r2SCAN run on RuFeP₈ (No. 2) finished: crystal density = 4.35 g cm⁻³, E_hull (compound itself excluded from the hull) = 205 meV per atom, crystal binding energy relative to isolated atoms = 4.04 eV per atom
r2SCAN, from the Fermi surface run on Zr5Sn3S (P63/mcm) finished: average plasma frequency = 2.43 eV
r2SCAN run on PdBe₂Se₂S(116) (No. 115) finished: ionization energy = 5.78 eV
a thermal average over PBEsol's bands (fitted to HSE06's) run on Ba₂PdP₂O₈ (No. 12) finished: HSE06 conductivity effective mass of electrons = 2.294 m_0